Computed values

r2SCAN+rVV10 predicts that a shorted capacitor of polar (Pca21) Hf0.5Zr0.5O2 (001) between Si-ended CoSi2(001) electrodes (8 cation planes thick, ordered alloy, fluorite-type CoSi2 strained to fit the film, abrupt single-domain model, polarization counted from cubic fluorite, with 1/2 H added for each outermost cation at its top interface, polarized away from the top interface) (remark: not checked against measurements; the electrode is strained by up to 5.1%; includes any change in the interface's reconstruction) has an energy change from the stoichiometric interface (relative to H2 at 0 K, uncorrected) of -0.53 eV per H added.